First-principles data

optB88-vdW//rev-vdW-DF2 predicts that the splitting of surface-bound Ta(CH3)3Cl2 into adsorbed Ta(CH3)3Cl and one chlorine adatom on the silicon-terminated (10-12) face of TaSi2 precovered with 13.8 hydrogen atoms per square nanometer (surface cell area 1.53 nm²) (remark: the same calculation in rev-vdW-DF2 missed its lab check on clean surfaces' barriers; the surface itself rearranges) has an ETS − EIS, with the adsorbed reactant as initial state of 0.96 eV and a transition-state energy relative to the gas-phase reactant of 0.22 eV.

optB88-vdW//rev-vdW-DF2 gives the reaction Si3H8* → SiH3SiH2* + SiH3* on Si-terminated PtSi(011) (axes b < a < c) precovered with 15.8 Si per nm² (surface cell area 1.58 nm²) (remark: the same calculation in rev-vdW-DF2 missed its lab check on clean surfaces' barriers; the search may have missed a lower arrangement of the layer) an ETS − EIS, with the adsorbed reactant as initial state of 1.03 eV and a transition-state energy relative to the gas-phase reactant of 0.37 eV.

r2SCAN+rVV10//rev-vdW-DF2 gives dissociation of adsorbed Ru(acac)2(CO)2 into Ru(acac)(CO)2* and acac* on ruthenium(0001) bearing an H precoverage of 5.0 nm⁻² (1.59 nm² cell, acac: acetylacetonate) (remark: the same calculation in rev-vdW-DF2 missed its lab check on clean surfaces' barriers; the search may have missed a lower arrangement of the layer; DFT didn't follow the whole path) an ETS − EIS, with the adsorbed reactant as initial state of 0.69 eV and a transition-state energy relative to the gas-phase reactant of -2.75 eV.

rev-vdW-DF2 predicts that the elementary step CH3CH2OH* → CH3CHOH* + H* on Mo(110) precovered with 2.3 cyclopentadienyl groups per nm² (surface cell area 1.75 nm²) (remark: this method missed its lab check on clean surfaces' barriers) has an ETS − EIS, with the adsorbed reactant as initial state of 0.79 eV and an activation barrier for the back reaction starting from separately adsorbed products of 1.22 eV.

RPBE//rev-vdW-DF2 predicts that the reaction Ir(MeCp)(cod)* → Ir(cod)* + (MeCp)* on Ir(111) precovered with 5.0 O per nm² (1.61 nm² cell, cod: 1,5-cyclooctadiene) (remark: the barrier may be too high, as the path starts above the reactants' lowest state; the saddle is mainly another motion than the bond's breaking; the reactant is unbound in this method, so this means little) has an ETS − EIS, with the adsorbed reactant as initial state of 1.92 eV.

r2SCAN+rVV10//rev-vdW-DF2 predicts that the reaction Hf(CH3O)(MeCp)2* → Hf(CH3O)(MeCp)* + (MeCp)* on Hf/N-terminated HfN(100) (remark: the same calculation in rev-vdW-DF2 missed its lab check; only an estimate, as no saddle converged) has an ETS − EIS, with the adsorbed reactant as initial state of 0.16 eV.

rev-vdW-DF2 gives the reaction PF3* → PF2* + F* on Al/Ru-terminated RuAl(110) (remark: this method missed its lab check) an ETS − EIS, with the adsorbed reactant as initial state of 0.63 eV and a transition-state energy relative to the gas-phase reactant of -1.43 eV.

RPBE//rev-vdW-DF2 predicts that Ni(C2H4)Cl* dissociation to NiCl* + C2H4* on Ni2Al3(10-11)-Al (remark: a bond is so stretched that an adsorbate may be little more than its pieces; the barrier may be too low, as DFT didn't follow the whole path) has an ETS − EIS, with the adsorbed reactant as initial state of 0.72 eV.

rev-vdW-DF2 gives dissociation of adsorbed Si3H8 into adsorbed SiH3SiH2 and SiH3 on the Si-terminated (112) surface of tetragonal WSi2 carrying 4.8 CH3 per nm² (surface cell area 1.24 nm²) (remark: this method missed its lab check on clean surfaces' barriers; the barrier may be too high, as the path starts above the reactants' lowest state; the layer rearranges into a higher form than its reference, and a lower one may exist; DFT didn't follow the whole path) an ETS − EIS, with the adsorbed reactant as initial state of 1.68 eV, a transition-state energy relative to the gas-phase reactant of 1.31 eV and a transition-state energy relative to that on the clean surface, both referenced to the gas phase of 1.35 eV.

rev-vdW-DF2 predicts that the reaction Hf(CH3O)(MeCp)(CH3)* → Hf(CH3O)(CH3)* + (MeCp)* on Si-terminated HfSi(210) (axes b < c < a) (remark: this method missed its lab check; the barrier may be too low, as DFT didn't follow the whole path; a much lower path may exist) has an ETS − EIS, with the adsorbed reactant as initial state of 1.85 eV.

optB88-vdW//rev-vdW-DF2 predicts that the reaction Rh(acac)(cod)* → Rh(acac)* + cod* on Rh(111) precovered with 0.6 acac per nm² (1.57 nm² cell, acac: acetylacetonate, cod: 1,5-cyclooctadiene) (remark: the same calculation in rev-vdW-DF2 missed its lab check on clean surfaces' barriers; DFT didn't follow the whole path) has an ETS − EIS, with the adsorbed reactant as initial state of 1.73 eV and a transition-state energy relative to the gas-phase reactant of -1.03 eV.

RPBE//rev-vdW-DF2 predicts that the surface reaction HF(a) → F(a) + H(a) over Al-terminated Al3Ta(110) precovered by F at 17.2 per nm² (surface cell area 1.4 nm²) (remark: the surface itself rearranges; the layer rearranges into a lower form than its reference; the layer has a lower arrangement that the search missed; counts from the reactant's rearranged layer; the top may be too high, as its layer is in a higher form than the reactant's; may include a further rebuilding of the surface; the layer is metastable) has an ETS − EIS, with the adsorbed reactant as initial state of 1.72 eV and an activation barrier for the back reaction starting from separately adsorbed products of 2.42 eV.

rev-vdW-DF2 gives the reaction SiH3Cl* → SiH3* + Cl* on Si-terminated C54-TiSi2(111) precovered with 3.7 N(CH3)2 per nm² (1.36 nm² cell) (remark: this method missed its lab check on clean surfaces' barriers; an adsorbed state may be short-lived; it may split as it lands; the layer rearranges into a higher form than its reference, and a lower one may exist) an ETS − EIS, with the adsorbed reactant as initial state of 0.76 eV.

RPBE//rev-vdW-DF2 gives the reaction CH3CH(CH3)NH2* → CH3CH(CH3)NH* + H* on Al-terminated NiAl(100) an ETS − EIS, with the adsorbed reactant as initial state of 0.90 eV and a transition-state energy relative to the gas-phase reactant of 0.08 eV.

RPBE//rev-vdW-DF2 predicts that Ni(CH2CHCH2)* → Ni(CH2CHCH)* + H* on Ni(111) has an ETS − EIS, with the adsorbed reactant as initial state of 1.08 eV.

optB88-vdW//rev-vdW-DF2 gives the reaction Cu(Me-amd)* → Cu(CH3NC(CH3)NCH2)* + H* on Al-terminated θ-CuAl2(001) precovered with 21.9 Cu per nm² (1.46 nm² cell, Me-amd: N,N'-dimethylacetamidinate) (remark: the same calculation in rev-vdW-DF2 missed its lab check on clean surfaces' barriers; the surface itself rearranges; the layer rearranges into a lower form than its reference; an adsorbed state may be short-lived; the layer has a lower arrangement that the search missed; counts from the reactant's rearranged layer; the top may be too high, as its layer is in a higher form than the reactant's; the layer is metastable) an ETS − EIS, with the adsorbed reactant as initial state of 1.56 eV.

rev-vdW-DF2 predicts that the reaction SiCl4* → SiCl3* + Cl* on Si-terminated NbSi2(10-12) precovered with 6.5 CH3 per nm² (1.53 nm² cell) (remark: this method missed its lab check on clean surfaces' barriers; the surface itself rearranges; the barrier may be too high, as the path starts above the reactants' lowest state; may include a further rebuilding of the surface; the barrier may be too low, as DFT didn't follow the whole path) has an ETS − EIS, with the adsorbed reactant as initial state of 1.44 eV.

rev-vdW-DF2 gives the elementary step CH3CH* → CH3* + CH* on the Al-terminated D0₂₃-ZrAl3(110) slab (remark: this method missed its lab check) an ETS − EIS, with the adsorbed reactant as initial state of 1.82 eV.

r2SCAN+rVV10//rev-vdW-DF2 predicts that the reaction SiH3N(CH3)2* → SiH2N(CH3)2* + H* on Si-terminated CoSi2(111) precovered with 4.0 (Cp) per nm² (surface cell area 1.49 nm²) (remark: the same calculation in rev-vdW-DF2 missed its lab check on clean surfaces' barriers; an adsorbed state may be short-lived; the layer has a lower arrangement that the search missed; the saddle has no imaginary mode on a rigid slab; the layer rearranges into a higher form than its reference, and a lower one may exist) has an ETS − EIS, with the adsorbed reactant as initial state of 1.11 eV.

rev-vdW-DF2 predicts that the reaction Co(acac)3* → Co(CH3C(O)CHC(CH2)O)(acac)2* + H* on Co/Si-terminated CoSi(100) precovered with 2.6 CH3 per nm² (1.56 nm² cell, acac: acetylacetonate) (remark: this method missed its lab check on clean surfaces' barriers) has an ETS − EIS, with the adsorbed reactant as initial state of 0.64 eV and a transition-state energy relative to that on the clean surface, both referenced to the gas phase of 0.24 eV.

RPBE//rev-vdW-DF2 gives the reaction AlI3* → AlI2* + I* on Al-terminated γ-TiAl(110) precovered with 3.7 CH3CH(CH3)O per nm² (1.37 nm² cell) (remark: the surface itself rearranges; the layer rearranges into a higher form than its reference, and a lower one may exist; it may split as it lands; the saddle has no imaginary mode on a rigid slab; the search may have missed a lower arrangement of the layer; the barrier may be too low, as DFT didn't follow the whole path; an earlier saddle may be higher; the reactant is unbound in this method, so this means little) an ETS − EIS, with the adsorbed reactant as initial state of 0.14 eV.

rev-vdW-DF2 gives the decomposition of MoO2Br2* to MoOBr2* + O* over silicon-terminated tetragonal MoSi2(112) with preadsorbed iodine (5.6 atoms/nm²) (surface cell area 1.24 nm²) (remark: this method missed its lab check on clean surfaces' barriers; the surface itself rearranges; the layer rearranges into a higher form than its reference, and a lower one may exist; the barrier may be too high, as the path starts above the reactants' lowest state; the search may have missed a lower arrangement of the layer) an ETS − EIS, with the adsorbed reactant as initial state of 1.24 eV.

rev-vdW-DF2 gives the reaction AlI3* → AlI2* + I* on Al/Cu-terminated η2-CuAl(001) (axes b < c < a) (remark: this method missed its lab check) an ETS − EIS, with the adsorbed reactant as initial state of 0.15 eV and a transition-state energy relative to the gas-phase reactant of -2.36 eV.

optB88-vdW//rev-vdW-DF2 gives the SiH3CH3* → SiH2CH3* + H* elementary reaction on Si-terminated IrSi ((011) facet, axes b < a < c) with an F precoverage of 5.1 per nm² (surface cell area 1.57 nm²) (remark: the same calculation in rev-vdW-DF2 missed its lab check on clean surfaces' barriers; it may split as it lands) an ETS − EIS, with the adsorbed reactant as initial state of 0.15 eV.

r2SCAN+rVV10//rev-vdW-DF2 gives the SiClCH3* fragmentation step giving CH3* + SiCl* on a Ti5Si3(0001) slab with an Si/Ti mixed termination (remark: the same calculation in rev-vdW-DF2 missed its lab check; run without spin, with rev-vdW-DF2's change with spin added; the program warned about an electronic state) an ETS − EIS, with the adsorbed reactant as initial state of 1.46 eV.

r2SCAN+rVV10//rev-vdW-DF2 predicts that SiH3CH3(ads) → SiH2CH3(ads) + H(ads) on Si-terminated Mo3Si(110), N(CH3)2-precovered at 3.7 nm⁻² (surface cell area 1.35 nm²) (remark: the same calculation in rev-vdW-DF2 missed its lab check on clean surfaces' barriers; the layer rearranges into a higher form than its reference, and a lower one may exist; the search may have missed a lower arrangement of the layer) has an ETS − EIS, with the adsorbed reactant as initial state of 0.51 eV, an activation barrier for the back reaction starting from separately adsorbed products of 0.55 eV, a transition-state energy relative to the gas-phase reactant of -0.74 eV and a transition-state energy relative to that on the clean surface, both referenced to the gas phase of 0.54 eV.

RPBE//rev-vdW-DF2 predicts that the reaction Sc(Me-amd)Cp2* → Sc(cyclo[CCHCHCHCH])(Me-amd)(Cp)* + H* on Al/Sc-terminated Al3Sc(111) precovered with 3.4 C2H5 per nm² (2.03 nm² cell, Me-amd: N,N'-dimethylacetamidinate) (remark: the reactant is unbound in this method, so this means little) has an ETS − EIS, with the adsorbed reactant as initial state of 2.16 eV.

RPBE//rev-vdW-DF2 gives the reaction NiCp(NO)* → Ni(Cp)* + NO* on Ni-terminated δ-Ni2Si(100) (axes b < a < c) (remark: an adsorbate's ring lies on the surface, and has nearly left its metal) an ETS − EIS, with the adsorbed reactant as initial state of 0.44 eV.